First-principles data

According to r²SCAN+SOC, Hf$_4$GaO$_8$ (space group F-43m, no. 216) ((001)-plane biaxial strain: -1.5%, cell clamped out of plane) has an average DOS within approximately ±0.4 eV of the Fermi level of 0.219 states/eV per atom, a strain energy E$_s$ of 5.423 meV per atom and a mean in-plane stress σ$_∥$ (positive = tensile) of -3.953 GPa.
According to DFT (PBEsol), NiCo$_3$Si$_8$ (space group Cmmm, no. 65) has an average DOS within approximately ±0.4 eV of the Fermi level of 0.284 states/eV per atom.
At the DFT-LDA level, Ta$_5$VPt$_2$ (space group P-4m2, no. 115) (ferromagnetically ordered) shows an average DOS within approximately ±0.4 eV of the Fermi level of 1.050 states/eV per atom and a max. atomic spin moment m$_s$ of 0.000 μ_B.
According to HSE06 hybrid DFT, TaNbVWTe8 (space group Cm) (+4.5% biaxial strain in the (100) plane) has an average DOS within approximately ±0.4 eV of the Fermi level of 0.294 states/eV per atom, a spin polarisation near the Fermi level of -5.93 % and a max. atomic spin moment m$_s$ of 2.102 μ_B.